TiGa3N4 [Pm-3m] | HSE (remark: doubtful: it includes the strain energy of another functional's geometry) | energy of mixing from GaN and TiN in the Fm-3m structure: 155.8 meV/atom